Simulation summary

| Formula | System | Theory | Remark | EB(As 3d5/2) + Φ(adsorbate-free surface) − EB(As 3d5/2 of As bonded to 3 H in gas-phase AsH₃) [eV] | Initial-state As 3d5/2 binding energy shift (vs. As bound to 3 H in gaseous AsH₃, work function of the adsorbate-free surface added) [eV] | Final-state (FS) term of the As 3d5/2 CLS (ref. As bound to 3 H in AsH₃ gas, adsorbate-free surface WF added) [eV] |
|---|---|---|---|---|---|---|
| bare Co(0001) | As atom (bonded to 3 H, and to Co of the surface) of intact adsorbed AsH3, coverage 1.19 per nm² | r²SCAN ΔSCF on r²SCAN+rVV10 geometries | not checked against measurements; at best metastable, as a reacted form is lower | -1.49 | 1.79 | -3.28 |